Formula & Space group & System & Functional & Polaron stabilization energy [eV] & Level position above the VBM [eV] & Lattice distortion energy [eV] \\
\hline
Ba2InGaO5 & Imma & self-trapped hole & r2SCAN & 0.01 & 0.75 & 0.74 \\